First-principles data

When K2CuAgHf2S6 (Amm2) is calculated with HSE06 hybrid DFT (remark: doubtful: the cell and its end members may not have kept one structure), the energy of mixing from KCuHfS3 and KAgHfS3 in the Cmcm structure is 2.649 meV/atom.